Computed values

Cd₂Cu₂PAs (#187) / DFT (r2SCAN) / energy of formation: 0.02 eV/atom
Pt₅Al₇ (#38) / DFT (PBEsol) / density of states within about 0.4 eV of the Fermi level: 0.338 states/eV per atom